Computed values

According to rVV10, HfMoS3Te (space group P3m1) has an E_form of -1.0 eV/atom. At the PET-OMAD-S+D3(BJ) (machine-learned potential) level, Cu3AuI4 (space group P-43m) shows an E_form of -0.2 eV/atom. At the RPA@r²SCAN level, HgPbF6 (space group R-3) shows an E_form of -1.7 eV/atom. At the BEEF-vdW level, rhombohedral Ti3Cr2 (space group R-3m) shows an E_form of 0.0 eV/atom. At the DFT (r2SCAN) level, ilmenite-type zinc metastannate shows an E_form of -1.7 eV/atom. At the AM05 level, rhombohedral Zr2Pt3Al (space group R-3m) shows an E_form of -1.0 eV/atom. According to rev-vdW-DF2, orthorhombic LuNbGe4 (space group Amm2) (remark: doubtful: it includes the strain energy of another functional's geometry) has an E_form of -0.4 eV/atom. At the WC level, monoclinic Rb5HBr3F (space group Cm) (remark: doubtful: it includes the strain energy of another functional's geometry) shows an E_form of -1.6 eV/atom.